We ran optB88-vdW on GaBAs2 (P-4m2) and found that its theoretical direct band gap is 0.762 eV.

We ran MS-PBEl on Pb3Sn2O7 (R-3c) and found that its theoretical direct band gap is 2.494 eV.

When Na2BePbP2 (P3m1) is calculated with r²SCAN+D3(BJ), the theoretical direct band gap is 1.235 eV.

When BeAs2 (C2/c) is calculated with HSE06 hybrid DFT, the theoretical direct band gap is 1.078 eV and the hole conductivity effective mass (directional harmonic mean) is 0.217 m0.

We ran PBE0 on HgPbS2 (P-4m2) and found that its theoretical direct band gap is 2.329 eV.

We ran GW (G0W0@r²SCAN) on AlAsSSe3 (P1) (-0.8% axial strain in the [010] direction) and found that its theoretical direct band gap is 2.651 eV.

We ran r2SCAN meta-GGA on HgZn4S4Te (Imm2) and found that its theoretical direct band gap is 0.742 eV.

When thiourea phase I (CH4N2S) (pressurized to 2 GPa) is calculated with r²SCAN0, the theoretical direct band gap is 5.403 eV.

When ZrTiGe2O8 (I-4) is calculated with optB86b-vdW, the theoretical direct band gap is 2.732 eV.

When Mg2TiO4 (Imma) is calculated with r²SCAN0, the theoretical direct band gap is 6.251 eV.

We ran GGA-PBEsol on CsRb2AsO4 (I-42m) and found that its theoretical direct band gap is 3.341 eV.

When PbZrO3 (R-3) (+0.5% axial strain in the [0001] direction) is calculated with r2SCAN meta-GGA, the theoretical direct band gap is 4.044 eV.